Calculated properties

Mn on Al's site in α-Al2O3 in R-3c (charge -1, spin 5/2, about C3 symmetry, nucleus: Mn with 6 O at 1.99 to 2.21 Å, part of the defect and with the most spin) was studied in DD-PBE0 on HSE06 geometries (remark: not checked against measurements), where its CQ(⁵⁵Mn) equals 33.5 MHz.

Within DFT-LDA, polar orthorhombic (Pca21) HfO2 with Mg on 6.25% of the cation sites and Nb on 12.5% of the cation sites (stress-free, one quasi-random Hf26Nb4Mg2O64 cell, uniform polarization reversal with oxygen crossing the cation planes, through Pbcm) (remark: not checked against measurements) is found to have a switching barrier Eb of 157.4 meV per formula unit, a reaction energy of polarization switching, E_final − E_initial, without dopant rearrangement of 4.5 meV per formula unit and a spontaneous polarisation along c, taken as half the switched charge of 68.7 μC cm⁻².

Within rev-vdW-DF2, the band of the skeletal bend at N bonded to two C and two W (mixed with the antisymmetric W-N stretch of N bonded to two C and two W; the lower in wavenumber of 2 such; one mode per cell) at the reacting site after the step SiMe3(NMe2) → SiMe3* + NMe2* on O/W(110) (2×1), 0.5 ML in threefold hollow sites (1.1 nm² surface cell) (remark: such values missed their lab check in r2SCAN+rVV10; the product may have lower forms) is found to have an ω_harm of 449 cm-1.

Substitutional O on the Sb site at the Ga-core 90° Shockley partial in Ga1 Sb1 in F-43m, cubic (Burgers vector 1/6⟨112⟩, line along ⟨110⟩, glide plane (111), core structure: glide set, with the double-period reconstruction, one defect per 17.3 Å of line) was studied in DFT (r2SCAN) (remark: this method missed its lab check in Si; includes the potential of a charged line, which depends on the cell), where its Eb to the dislocation (Eb > 0 attractive), EF at midgap, q_core = +1, q_bulk = -1 equals 1.02 eV, its binding energy to the dislocation in charge state +1 (positive = attractive) equals 1.10 eV and its binding energy to the dislocation in charge state -1 (positive = attractive) equals 1.02 eV.

Within LAK on r²SCAN geometries, an In atom (bonded to 5 O; to 6 O without the defect; 3.15 Å from the defect) at an O vacancy (charge +2; the missing O was bonded to 4 In; nearest metals In at 2.1 Å, In at 2.4 Å, In at 2.6 Å, In at 3.1 Å and In at 3.1 Å) in amorphous In-Zn oxide (In:Zn = 5:1) (remark: such values missed their lab check, which had only other elements; a learned potential made the glass) is found to have a ¹¹⁵In quadrupolar coupling constant C_Q of 337 MHz.

Within LAK on r²SCAN geometries, an O atom (bonded to 1 Ga and 3 Zn; 3.19 Å from the defect) at an O vacancy (charge 0; the missing O was bonded to 4 Zn; nearest metals Zn at 1.7 Å, Zn at 1.8 Å, Zn at 2.0 Å, Zn at 3.1 Å and Zn at 3.3 Å) in amorphous Ga-Zn-O with Ga:Zn = 1:2 (remark: such values missed their lab check; a learned potential made the glass) is found to have a NQCC C_Q for ¹⁷O of -2.79 MHz.

a 6-atom Pt cluster on hydroxylated monoclinic HfO2(-111), with 2.3 terminal OH and 2.3 bridging OH per nm² (lowest form found, unreacted with the surface) was studied in r²SCAN+rVV10 (remark: this method missed its lab check; rests on an intact structure that is metastable against reacting with the surface), where its −E_form per atom of the adsorbed cluster, relative to isolated adatoms (positive = stable) equals 0.50 eV, its E_(N−1) + E1 − EN (adsorbed clusters and isolated adatom) equals 0.75 eV, its ΔE per atom relative to bulk metal equals 1.73 eV, its mean adsorption energy per atom relative to free atoms (positive = exothermic) equals 4.38 eV, its splitting energy into 4-atom + 2-atom adsorbed clusters equals 1.98 eV and its splitting energy into 3-atom + 3-atom adsorbed clusters equals 1.78 eV.

(Mg, Ti)-codoped w-AlN with Mg on 8.33% and Ti on 8.33% of cation sites ((0001)-oriented film at +3% epitaxial strain, biaxial, one Al40Mg4Ti4N48 special quasirandom structure, uniform switching through the hexagonal layered (h-BN-type) phase) was studied in DFT-LDA (remark: the same calculation in r2SCAN+rVV10 missed its lab check; real films switch at far lower fields), where its homogeneous-switching coercive field from the path's steepest slope, forward equals 12.3 MV/cm and its backward-switching intrinsic Ec, from the steepest gradient of the energy–polarization path equals 11.4 MV/cm.

Within r²SCAN on HSE06 geometries, a S atom occupying a Si lattice site in 4H-SiC (4H polytype, charge -1, spin 1/2, on the quasi-cubic site of Si, about Cs symmetry, nucleus: C with 4 Si at 1.88 to 1.92 Å, 3.14 Å from the atom with the most spin) (remark: in a test radical the isotropic part was over 25% off the all-electron value) is found to have an A_iso(¹³C) of 44.9 MHz and a b(¹³C) (where A∥ = a + 2b) of 0.90 MHz.

HCOOH(ads) → HCOO(ads) + H(ads) on Ru(0001) at a CH3 precoverage of 5.9 nm⁻² (supercell area of 1.02 nm²) was studied in optB88-vdW//rev-vdW-DF2 (remark: the same calculation in rev-vdW-DF2 missed its lab check on clean surfaces' barriers; any barrier to entering the layer is left out), where its transition-state level on the energy profile, with the gas-phase reactant as zero equals -0.72 eV.

Within r²SCAN+rVV10 with HSE06 band edges, F on Te's site in zinc-blende CdTe in F-43m (remark: this method missed its lab check on levels) is found to have a zero-phonon line for hole capture in charge state -1 of 0.86 eV, a reorganization energy for hole capture by the q = -1 defect of 0.42 eV and a classical activation energy for non-radiative capture of a hole by the defect with charge -1 of 0.12 eV.

Within rev-vdW-DF2//r²SCAN+rVV10, the etch step (*N)2SiF2 + HCl(g) → (*N)SiClF2 + *NH (HCl breaking the Si-N back bond; once the site has reacted with 1 HF; the site also has a dative bond to *NH2) on (0001)-oriented β-Si3N4 capped with F and NH at respective areal densities of 6.0 and 6.0 per nm² (cell area 1.50 nm²) (remark: not checked against measurements; other bonds change too) is found to have an E(product) − E(separated reactants) of -0.92 eV and a reaction energy at the most favourable site found (product relative to separated reactants) of -0.97 eV.

Within DFT (r2SCAN), rhodium interstitial in amorphous CaMgSi2O6 (defect charge 0, energetically preferred site of each cell, arithmetic mean over cells) (remark: not checked against measurements; a learned potential made the glass) is found to have a solution energy with respect to elemental bulk Rh of 2.92 eV and an incorporation energy relative to an isolated Rh atom of -2.49 eV.

an interstitial O2 molecule in amorphous In-Ga-Zn oxide (In:Ga:Zn = 2:1:2) (mean over sites beside voids) was studied in DD-PBE0 (remark: a learned potential made the glass; not checked against measurements, and a related check on crystals missed), where its charge-state transition level (-/2-) under the CBM equals 0.72 eV.

Vacancy-mediated migration of Rh in Co1 Si2 in Fm-3m, cubic (from substitutional Rh on the Si sublattice plus an Si vacancy, the most stable pair having Rh on an Co site) was studied in DFT (r2SCAN), where its QTAIM charge of Rh in the ground-state configuration equals -1.08 e, its μ(Rh) in the lowest-energy state equals 0 Bohr magnetons, its relaxation volume in the lowest-energy state equals -6.8 Å³, its shortest Rh-Si distance in the lowest-energy state equals 2.39 angstrom and its shortest Rh-Co distance in the lowest-energy state equals 2.60 angstrom.

Within HSE06 ΔSCF on r²SCAN geometries, a random atom in amorphous In-Ga-O with In:Ga = 1:1 (without defects) (remark: not checked against measurements; a learned potential made the glass) is found to have a site-averaged O 1s CLS (64 sites, site BE minus mean O BE in the defect-free film) of 0.04 eV, an O 1s BE shift vs. the defect-free film's O mean (lowest of 64 sites) of -1.26 eV, a highest O 1s core-level shift among 64 sites, relative to the mean O 1s binding energy of the defect-free film of 1.09 eV, a site-to-site variation (1σ) in the O 1s core-level shift across 64 sites of 0.46 eV, a site-averaged oxygen 1s core-electron binding energy shift (ΔCEBE) for the 15 sites bonded to 2 indium and 1 gallium atoms, relative to the oxygen mean in the defect-free film of -0.19 eV and a site-averaged oxygen 1s core-electron binding energy shift (ΔCEBE) for the 12 sites bonded to 2 indium and 2 gallium atoms, relative to the oxygen mean in the defect-free film of 0.36 eV.

Within HSE06 ΔSCF on r²SCAN+rVV10 geometries, a surface O atom (bonded to H and Zr, and to Zr of the adsorbate; 0.2 Å above the adsorbate-free surface's top heavy atom) beside intact adsorbed Zr(NMe2)4 on hydroxylated monoclinic ZrO2(-111) surface (4.5 bridging OH/nm²) (areal coverage of 0.75 per square nanometer) (remark: its lab check passed, but had no case like this; a bond of the surface opens) is found to have an O 1s binding energy (referenced to the vacuum level of the adsorbate-free surface, calibrated to one measured line) of 536.27 eV and an O 1s chemical shift referenced to the substrate's own O 1s line of 1.64 eV.

Within r²SCAN+rVV10, layered hexagonal (held flat) AlN with Be on 16.7% of the cation sites and Si on 16.7% of the cation sites (stress-free, one quasi-random Al32Be8Si8N48 cell) (remark: not checked against measurements) is found to have a unit-cell dimension a of 3.203 angstrom and a lattice constant c of 4.157 angstrom.

As substitution for Si at the Si-terminated CoSi2(111) ∥ bcc Ta(110) CSL interface (one solute per 1.22 nm² of interface, lattice-matched at 5:8 surface cells with a 24.7° twist, mismatch strain of 0.5% and -1.5% taken up by Ta) was studied in DFT (r2SCAN) (remark: not checked against measurements; an idealized interface, with no sites tried inside the Ta; the conductor would break within itself first), where its surface segregation energy (bulk CoSi2 substitutional site → Ta fracture face, negative if segregation is favored) equals -1.62 eV.

the oxidation by H2O2(aq) combined with F⁻ of the germanium-silicon bond in the GeH3-SiH3 cluster used to model SiGe (stepwise oxidation mechanism, with 3 additional explicit waters, etchant as a preformed complex at 1 M) was studied in ωB97M-V/C-PCM//B3LYP-D4 (remark: this method missed its lab check), where its ΔGRC relative to isolated reactants (T = 25 °C) equals 34.2 kJ/mol, its relative Gibbs energy of TS1 (Si-F formation, 25 °C, separated reactants taken as zero) equals 45.5 kJ/mol, its Gibbs free energy of the first intermediate (bond intact) relative to the separated reactants at 25 °C equals 38.0 kJ/mol, its free energy of INT2 (bond broken, no replacement group bound) with respect to the isolated reactants at 25 °C equals 46.2 kJ/mol, its ΔG_IM3 relative to the separated reactants, broken bond left unreplaced, 25 °C equals 41.6 kJ/mol and its Gibbs energy of the fourth transition state relative to the separated reactants (Ge-O forms and O-O breaks, 25 °C) equals 90.0 kJ/mol.

O on N's site next to Y on Al's site in wurtzite AlN in P63mc (charge 0, spin 1/2, about C1 symmetry, nucleus: N with 4 Al at 1.87 to 1.90 Å, 1.9 Å from the atom with the most spin) was studied in PBEsol on HSE06 geometries (remark: this charge is never the stable one), where its ¹⁴N isotropic hyperfine coupling constant equals 37.0 MHz, its axial part b of the ¹⁴N hyperfine interaction (A∥ = a_iso + 2b) equals 1.74 MHz, its ¹⁴N quadrupole coupling constant e²qQ/h equals -0.19 MHz and its net spin within the atom's Voronoi cell equals 0.054 electrons.

Within rev-vdW-DF2, SiH3SiH2 on nickel-terminated δ-Ni2Si(100) (axes b < a < c) with a pre-existing silicon coverage of 13.4 atoms per nm² (supercell area of 1.05 nm²) (remark: the surface itself rearranges) is found to have a shortest bond from adsorbate Si to surface Si of 2.35 angstrom, a max. Si-H bond length (adsorbate) of 1.50 angstrom and an internal Si-Si bond length of the adsorbate of 2.35 angstrom.

an extra Sn atom in amorphous Ta3N5 (charge +4, Fermi level at mid-gap, mean over cells' lowest sites) was studied in DFT (r2SCAN) (remark: not checked against measurements; a learned potential made the glass), where its solution energy with respect to elemental bulk Sn equals -1.25 eV and its incorporation energy relative to an isolated Sn atom equals -4.38 eV.

Rh on C's site in V2AlC in P63/mmc was studied in DFT (r2SCAN) (remark: not checked against measurements), where its dissolution energy of Rh with bulk Rh and diamond as reference states equals 5.24 eV.

Within PBEsol on r²SCAN geometries, Ru migration by the vacancy mechanism in AuAl2 in Fm-3m (on Al's site, paired with a vacancy of Al, rich limits set by the pure elements or spontaneous vacancies, ignoring other compounds) (remark: the same calculation in r2SCAN missed its lab check; an upper bound; diffusion in real samples may be far faster) is found to have an Au-rich activation energy for diffusion via equilibrium vacancies of 1.96 eV and an Al-rich activation energy for diffusion via equilibrium vacancies of 2.63 eV.

F-doped 2H-MoTe2 (P63/mmc, 6.25% of Te sites substituted, 1.6×10²¹ cm⁻³) (bulk layered host, neutral dopants in periodic supercell geometry, lattice held at undoped r2SCAN+rVV10 values, site sym. 3m, w/o SOC) was studied in HSE06 on r²SCAN+rVV10 geometries (remark: not checked against measurements; another form is close in energy, and other methods may prefer it), where its dopant-induced VB edge shift (host-core reference) equals -0.130 eV, its Bloch spectral weight of the VB edge equals 83 %, its percentage contribution of fluorine to the valence band maximum (VBM) equals 0.4 %, its energy of the minority-spin valence band edge relative to the majority-spin edge equals 0.075 eV, its ΔE_CBM (doped minus undoped, host cores aligned) equals 0.242 eV and its spectral weight PKm(k) of the conduction band edge state equals 62 %.

The recoil ejection of Si from the surface of Si(111):Cl (1 Cl on each outermost Si) (Si kicked along the outward surface normal with 14.1 eV, bonded by 4 Si-Si bonds, 2.83 Å beneath the topmost atom, 1.15 nm² supercell, T = 0 K, single trajectory) was studied in r²SCAN molecular dynamics, where its silicon height increase Δh at 49.03 fs equals 3.57 angstrom, its silicon height increase Δh at 57.19 fs equals 4.02 angstrom, its silicon height increase Δh at 67.77 fs equals 4.56 angstrom, its silicon height increase Δh at 80.15 fs equals 5.09 angstrom, its silicon height increase Δh at 92.57 fs equals 5.53 angstrom and its silicon height increase Δh at 110.62 fs equals 6.05 angstrom.

K on Zn's site in wurtzite ZnO in P63mc (charge 0, spin 1/2, about Cs symmetry, nucleus: Zn with 4 O at 1.96 to 1.99 Å, 3.34 Å from the atom with the most spin, mean of 2 alike) was studied in r²SCAN on HSE06 geometries, where its net spin within the atom's Voronoi cell equals 0.001 electrons.

A defect pair of a N atom occupying a P lattice site and a Si atom occupying a Ga lattice site in zincblende GaP in F-43m, cubic (charge 0, spin 1/2, about Cs symmetry, nucleus: P with 4 Ga at 2.36 to 2.38 Å, 6.13 Å from the atom with the most spin, mean of 2 alike) was studied in PBEsol on HSE06 geometries (remark: probably depends on the cell's size; the isotropic part lacks core polarization; in a test radical the isotropic part was over 25% off the all-electron value), where its A_iso(³¹P) equals 93.3 MHz and its axial hyperfine parameter b of phosphorus-31 (with A∥ = a + 2b) equals 2.63 MHz.

Within LAK on r²SCAN geometries, a Ga atom (bonded to 6 O; to 5 O without the defect; 2.54 Å from the defect) at interstitial H (charge +1; as a hydroxyl; nearest metals Ga at 2.5 Å, Zn at 2.6 Å, Zn at 2.8 Å, In at 2.9 Å and In at 2.9 Å) in amorphous In-Ga-Zn oxide (In:Ga:Zn = 2:3:1) (remark: such values missed their lab check; a learned potential made the glass) is found to have a ⁷¹Ga quadrupolar coupling constant C_Q of -23.7 MHz.

Within rev-vdW-DF2//r²SCAN+rVV10, the reaction OH(surface) + 1/2 Br2(g) → Br(surface) + 1/2 O2(g) + 1/2 H2(g) on hydroxyl-terminated MgO(111) slab with 13.1 bridging OH per nm², modified by substituting Br for 9.8 OH per nm² (0.92 nm² supercell) (remark: not checked against measurements; a rebuilt layer, which a real surface needn't reach) is found to have a mean energy change of the reaction on going from zero to this coverage of 2.31 eV.

Within optB86b-vdW, InSe multilayer (N = 4) with stacking sequence (AbbA)(BaaB)(AbbA)(BaaB) (atomic planes listed from the bottom, A/B/C for anions and a/b/c for cations) (remark: not checked against measurements; sensitive to the choice of valence shells) is found to have a per-interface interlayer cohesive energy of 18.50 meV/Å^2.